Calculated properties

ordered Ga0.5Al0.5N [P3m1, #156] / GGA-PBE (remark: doubtful: it includes the strain energy of another functional's geometry) / formation energy -0.84 eV atom⁻¹
HfGeO4 [Cmmm], (100) surface, 9.7 Å film / r²SCAN / surface energy per unit area 1.23 J/m²
HfTiN [Pmn21, #31], (100) surface, t_film = 6.2 Å / GGA-PBEsol / density of states within about 0.2 eV of the Fermi energy 0.985 states/eV per atom
ordered GeTe0.5Se0.5 [Pmc21, #26], 2D sheet, thickness of 2 layers / LDA (remark: doubtful: the cells may differ in a second way, such as a distortion that only some of them made, so their differences needn't come from the stated change) / electron band mass 0.16 m_0